Computed values

| Crystal | Space group | Method | Calculated electronic band gap [eV] |
|---|---|---|---|
| GaZn5 | P-6m2, No. 187 | BLYP | 0.00 |